Computed values

compound; case; method; remark; result
gaseous YCl2(NEtMe); name: dichloro(ethylmethylamido)yttrium; ωB97M-V//ωB97X-D3(BJ); -; "positive-ion energy change on relaxing from the neutral's geometry (ion undergoes rearrangement) -0.70 eV; energy change on structural relaxation of the anion after vertical electron attachment -0.13 eV"
gaseous MnOCl; name: chlorooxomanganese; binary-encounter-Bethe (BEB) theory on Hartree-Fock orbitals with an ωB97M-V threshold; "not checked against measurements; its ionization threshold is unsure; Hartree-Fock's electronic state may differ from DFT's; spin-contaminated"; "Maxwellian electron-impact ionization rate coefficient at Te = 2 eV 1.2e-16 m³/s; Maxwellian electron-impact ionization rate coefficient at Te = 3 eV 1.2e-15 m³/s; Maxwellian electron-impact ionization rate coefficient at Te = 5 eV 8.6e-15 m³/s; Maxwellian electron-impact ionization rate coefficient at Te = 10 eV 4.8e-14 m³/s"
Pt–Br bond in gas-phase PtBr; -; B2GP-PLYP-D3(BJ)//ωB97X-D3(BJ); "not checked against measurements; a ground state's spin is unsure"; bond dissociation energy D_0 2.86 eV
NH3 adsorbed on Mo(110) precovered with 2.9 (CH3)3CN per nm²; 1.75 nm² cell; optB88-vdW//rev-vdW-DF2; "the same calculation in rev-vdW-DF2 missed its lab check on clean surfaces; the clean surface's cell may differ in width"; change in adsorption energy relative to the clean surface (positive = weaker binding) 0.28 eV